Computed values

With DFT (r2SCAN), we obtain for monoclinic Na2Sc2B2TeO10 (P2_1/c) an E_f of -2.58 eV/atom.
Calculations on monoclinic Zr2Mo2C3 (C2/m) with r²SCAN, Reuss's bound at 300 K yield a r2SCAN-calculated K_Reuss at 300 K of 205.3 GPa.